First-principles data

amorphous mixed oxide of indium, gallium and zinc in the atomic proportions 1:1:4, Zn atom (bonded to 4 O; 3.66 Å from the defect) at an O vacancy holding one H (charge -1; as H on metal; the missing O was bonded to 2 Ga and 1 Zn; nearest metals Ga at 1.8 Å, Zn at 1.9 Å, Ga at 2.7 Å, Ga at 3.1 Å and Ga at 3.4 Å) by r2SCAN (remark: not checked against measurements; a learned potential made the glass; it may ionize in a larger cell; metals trap two of the electrons, and in HSE06 such forms are almost never as stable as charge +1; without the cell's charged background, about 0.2 eV higher per unit of positive charge; with the core hole its sign may differ) → ΔE$_B$(Zn 1s, initial state) with respect to the pristine-film Zn average -0.38 eV, Zn 1s BE shift (initial state only, same atom, defective minus pristine) -0.17 eV
reaction (Cp)* → CHCHCHCHCH* on Ni-terminated δ-Ni2Si(100) (axes b < a < c) by harmonic transition-state theory on optB88-vdW//rev-vdW-DF2 (remark: the same calculation in rev-vdW-DF2 missed its lab check on barriers) → log10(k$_f$/s⁻¹) at 200 °C 0.7, log10(k$_f$/s⁻¹) at 300 °C 2.7, log10(k$_f$/s⁻¹) at 400 °C 4.1, log10 of the reverse rate constant in s⁻¹ at 300 °C 10.9
reaction NH3* + F* → NH2* + HF* on Ru(0001) precovered with 5.9 N per nm², 1.02 nm² cell by rev-vdW-DF2 (remark: not checked against measurements) → surface reaction energy ΔE, each adsorbate in its own cell 0.73 eV
SiCl$_4$ adsorbate on a clean InP(110) substrate, coverage 0.68 per nm², intact by r²SCAN+rVV10 (remark: at best metastable, as a reacted form is lower in r2SCAN+rVV10) → substrate deformation energy E$_{def}$,sub 0.01 eV, E$_{def}$(adsorbate) 0.02 eV, interaction energy of the deformed adsorbate and surface -0.56 eV, nonlocal dispersion component of E$_{ads}$ -0.33 eV, ΔZPE of adsorption 0.01 eV, highest normal-mode wavenumber of the adsorbate in the harmonic approximation 624 1/cm
amorphous HfO2 with 6.7 OH per nm², tetrakis(dimethylamido)hafnium adsorbed on a full inhibitor layer of butylamine (bound by BuNH2 + OH* → C4H10N* + H2O; 4.2 per nm²), 1.19 nm² cell by ωB97M-V//r²SCAN+rVV10 (remark: not checked against measurements; one patch of a glass that a learned potential made) → molecular adsorption energy (negative if bound) -0.85 eV
H-terminated Si(111) (initially one H per surface Si) with 2.6 H atoms per nm² replaced by Cl, recoil ejection of Cl from the surface, kick along the outward normal to the Cl atom, which has 1 Cl-Si bond to the surface and is outermost, 1.15 nm² cell at 0 K by r²SCAN molecular dynamics (remark: not checked against measurements) → estimated outward translational energy of the desorbed Cl atom after a recoil of 4.929 eV 0.16 eV, estimated outward translational energy of the desorbed Cl atom after a recoil of 6.103 eV 1.52 eV
Al-terminated D023 Al3Zr(110) with a flat, clean surface, primitive surface cell by LAK + Boltzmann transport (remark: the same calculation in r2SCAN missed its lab check on pure metals) → drift-momentum loss fraction 1 − p on electron scattering (specular = 0) 0.348, dρ/d(1/t) per surface in the thick-film limit, averaged over transport directions 17.21 μΩ cm nm, one surface's contribution to (ρ − ρ$_0$)d in a thick film with current along [1-10] 13.32 μΩ cm nm, one surface's contribution to (ρ − ρ$_0$)d in a thick film with current along [001] 21.28 μΩ cm nm, diffuse fraction (1 − p) for the unrelaxed atomic positions, 0 for mirror-like reflection 0.491, Δρ·d per surface, thick-film limit, p = 0 49.38 μΩ cm nm
melt-quenched amorphous InGaZnO$_4$ (quench rate 270 K/ps), O atom (bonded to 2 In and 2 Zn at 1.93 to 2.13 Å), defect-free, quenched sample 7 by r²SCAN with semicore states (remark: such values missed their lab check; a learned potential made the glass) → oxygen-17 quadrupolar coupling C_Q 3.21 MHz
elementary step CH$_3$CH(C)OH* + * → CH$_3$CHC* + OH* on Co(0001) by RPBE//rev-vdW-DF2 → forward barrier E$_a$,fwd, referenced to the adsorbed reactant 0.83 eV
am-Al$_2$O$_3$ with a surface F concentration of 7.2 at./nm², surface Al atom (bonded to 2 F and 3 O, and to Cl of the adsorbate; 3.3 Å below the adsorbate-free surface's top heavy atom) beside intact adsorbed TiCl4, coverage 0.90 per nm² by PBEsol ΔSCF on r²SCAN+rVV10 geometries (remark: its lab check passed, but had no case like this; one small patch, and a learned potential made the glass; the surface is metastable, as it has a lower form; partly dissociated, with a bond stretched by over 18%; a bond of the surface opens) → ΔE$_B$(Al 2p3/2) relative to the substrate line 0.39 eV
NH$_2$- and NH-covered beta-phase Si$_3$N$_4$(0001) (6.0 and 6.0 per nm², respectively), C atom (in C6H18HfN3; bonded to 3 H and N; one of 6 alike) of the adsorbed product of the step N-H* + HfCp(NMe2)3 → N-Hf(NMe2)3* + CpH, coverage 0.67 per nm² by r²SCAN+rVV10 (remark: the product may have lower forms) → minimum C–H bond length 1.09 Å, d$_{max}$(C–H) 1.10 Å, carbon–nitrogen bond length 1.46 Å, height relative to the topmost heavy atom of the surface before adsorption 3.2 Å
bond scission of adsorbed BH$_2$OH that gives BHOH* and H* on tungsten (110) by optB88-vdW//rev-vdW-DF2 (remark: the same calculation in rev-vdW-DF2 missed its lab check) → forward barrier E$_a$,fwd, referenced to the adsorbed reactant 0.35 eV, apparent activation energy relative to the gas-phase reactant -1.83 eV
gaseous Ir(O)H, name: hydridooxoiridium by PBE0-D3(BJ)//ωB97X-D3(BJ) (remark: not checked against measurements) → vertical IP 9.33 eV, adiabatic ionisation energy 9.30 eV, vertical electron affinity (VEA) 1.75 eV, adiabatic EA 1.98 eV, VDE of the anion 2.18 eV
removal of one neutral chlorine atom from a free, rearranged MnCl$_3$⁺ ion to leave MnCl$_2$⁺ by ωB97M-V//ωB97X-D3(BJ) (remark: not checked against measurements) → ΔE$_{diss}$(0 K) 2.09 eV
Si-C cleavage by HF(aq) in SiF$_3$-CH(SiH$_3$)$_2$ (cluster model for SiC or SiCO), 3 further explicit waters, etchant at 1 mol/L, associative path by DLPNO-CCSD(T)/CBS//B3LYP-D4 plus ωB97M-V/SMD solvation (remark: this method missed its lab check) → overall free-energy barrier ΔG‡ (25 °C, largest climb from the reactants or any earlier minimum) 161.9 kJ/mol, lg(k/s⁻¹) per bond from Eyring theory at 25 °C and c(etchant) = 1 mol/L -15.6
ZB indium arsenide, Mo replacing In (Mo$_{In}$), with the pure elements as reservoirs by r²SCAN+rVV10 with HSE06 band edges (remark: not checked against measurements) → formation energy with the Fermi level at midgap 1.94 eV, favoured charge state with the Fermi energy at the middle of the band gap 1 e
bond scission of adsorbed SiHCH$_3$ that gives CH$_3$* and SiH* on Si-terminated WSi$_2$(112) with the tetragonal crystal structure by RPBE//rev-vdW-DF2 (remark: not checked against measurements) → surface reaction energy ΔE, each adsorbate in its own cell -0.27 eV
(Mg, Sn)-codoped w-AlN with Mg on 4.17% and Sn on 4.17% of cation sites, stress-free, one quasi-random Al44Mg2Sn2N48 cell by LDA (remark: the same calculation in r2SCAN+rVV10 missed its lab check) → thickness-mode electromechanical coupling coefficient kt² 8.3 %
aqueous reaction Si(OCH3)3(CH2OC(O)(C(CH3)(=CH2))) + H2O → Si(OH)(OCH3)2(CH2OC(O)(C(CH3)(=CH2))) + CH3OH, undissociated molecules at 1 mol/L in pure water, no explicit solvent by DLPNO-CCSD(T)/CBS//B3LYP-D4 plus ωB97M-V/SMD solvation (remark: checked against only a few measurements) → ΔG of reaction (25 °C) -12.4 kJ/mol
methylated a-SiO$_2$ representing SiOCH, with surface densities of 2.8 nm⁻² for Si-CH$_3$ and 1.4 nm⁻² for OH, reaction O-[C3H9Si]* + Ta(NtBu)(NMe2)3 → O-Ta(NtBu)(NMe2)2* + [C3H9Si]NMe2 (Ta(NtBu)(NMe2)3 = (tert-butylimido)tris(dimethylamido)tantalum) at a full inhibitor layer of (dimethylamino)trimethylsilane (bound by SiMe3(NMe2) + H* → SiC3H9* + C2H7N; 0.7 per nm²), 1.45 nm² cell by ωB97M-V//r²SCAN+rVV10 (remark: not checked against measurements; one patch of a glass that a learned potential made; the slab may have a lower form) → E(adsorbed products) − E(separated reactants) -0.66 eV, reaction energy including product desorption, relative to the separated reactants -0.42 eV
single N atom adsorbed on suspended single-layer black phosphorus by rev-vdW-DF2 (remark: the same atoms are lower as another defect; such values missed their lab check) → (0/1+) defect level above the top of the valence band 0.10 eV, (0/1+) defect level below the bottom of the conduction band 0.68 eV, defect level ε(+1/0) with respect to the vacuum level -5.05 eV, (1−/0) defect level above the top of the valence band 0.57 eV, (1−/0) defect level below the bottom of the conduction band 0.21 eV, defect level ε(0/-1) with respect to the vacuum level -4.58 eV
loss of one Cl atom from adsorbed AlCl₃ to the Ir(111) surface, leaving AlCl₂* and Cl* by rev-vdW-DF2 (remark: this method missed its lab check) → forward barrier E$_a$,fwd, referenced to the adsorbed reactant 0.31 eV, apparent activation energy relative to the gas-phase reactant -1.75 eV
the gas-phase dissociation PCl5 → PCl4 + Cl by B2GP-PLYP-D3(BJ)//ωB97X-D3(BJ) (remark: not checked against measurements) → energy required to break the bond at T = 0 K 2.27 eV
phosphorus–iridium neutral-atom pair in isolation, lowest electronic state found, head-on collision, by centre-of-mass energy by scalar-relativistic LDA (remark: not checked against measurements) → apsis of the collision at 1000 eV 0.579 Å, apsis of the collision at 3000 eV 0.4077 Å
SrPd$_2$Si$_2$ (space group I4/mmm, No. 139), r2SCAN structure by PBEsol + Boltzmann transport with a constant mean free path (remark: the same calculation in r2SCAN missed its lab check; a component's sign depends on the scattering that is assumed) → weak-field ordinary Hall coefficient at 295 K with the magnetic field along the a axis 0.177 ×10⁻¹⁰ m³/C, ordinary Hall coefficient R$_0$ in the low-field limit (T = 295 K, H ∥ c, negative for electrons) 0.727 ×10⁻¹⁰ m³/C, direction-averaged ordinary low-field Hall coefficient R$_H$ at 295 K (negative for electrons) 0.360 ×10⁻¹⁰ m³/C
unsupported 6-cation-layer (100) slab cleaved from ferroelectric o-Hf$_{0.5}$Zr$_{0.5}$O$_2$ (Pca21), polar axis c, Hf and Zr in alternate planes, with 1 × (O replaced by 2 Cl) on each face per 26 Å² cell by r²SCAN+rVV10 (remark: not checked against measurements; the k-mesh can miss a band edge) → ionisation potential at the positive polar surface 8.04 eV, ionization energy of the negative polar surface 8.35 eV, χ (P⁺ surface) 4.73 eV, electron affinity χ of the negatively poled surface 5.05 eV, calculated band gap (counting any surface states) 3.31 eV
silver–thallium neutral-atom pair in isolation, lowest electronic state found, relative to the separate atoms by scalar-relativistic CCSD(T) (remark: not checked against measurements) → interaction energy ΔE$_{int}$ at 0.9 Å 504.2 eV, interaction energy ΔE$_{int}$ at 1.1 Å 209.7 eV
an isolated pair of neutral As and Bi atoms, lowest electronic state found, relative to the separate atoms by scalar-relativistic CCSD(T) (remark: not checked against measurements) → interaction energy ΔE$_{int}$ at 0.8 Å 622.6 eV, interaction energy ΔE$_{int}$ at 0.9 Å 382.4 eV, interaction energy ΔE$_{int}$ at 1 Å 237.8 eV
reaction H2* → 2 H* on Si-terminated tetragonal MoSi2(112) precovered with 16.9 F per nm², 1.24 nm² cell by optB88-vdW//rev-vdW-DF2 (remark: not checked against measurements; the surface itself rearranges; may include a further rebuilding of the surface) → surface reaction energy ΔE, each adsorbate in its own cell 0.13 eV
amorphous In-Ga-Zn oxide (In:Ga:Zn = 4:2:3), Zn atom (bonded to 5 O; 2.26 Å from the defect) at interstitial H (charge +1; as a hydroxyl; nearest metals Zn at 2.3 Å, Zn at 2.4 Å, Zn at 2.4 Å, In at 2.5 Å and Ga at 3.0 Å) by HSE06 on r²SCAN geometries (remark: such values missed their lab check; a learned potential made the glass) → C_Q(⁶⁷Zn) 9.9 MHz
Cu (copper) (space group Fm-3m, No. 225), freestanding (100) thin film (t = 1.79 nm), 10 atomic layers by r2SCAN → optimized spacing between layers 1 and 2, counted from the top surface 1.745 Å, optimized spacing between layers 2 and 3, counted from the top surface 1.800 Å, optimized spacing between layers 3 and 4, counted from the top surface 1.797 Å
Al-terminated γ-TiAl(110) surface with adsorbed Al(CH$_3$CH(CH$_2$)CH$_3$)2Br by optB88-vdW//rev-vdW-DF2 (remark: the same calculation in rev-vdW-DF2 missed its lab check; some starts fell apart, so it may be short-lived) → surface binding energy of the adsorbate, E$_b$ (negative if bound) -1.58 eV, E$_f$ (vs. Al(s), HBr(g), CH$_4$(g), H$_2$(g)) 2.19 eV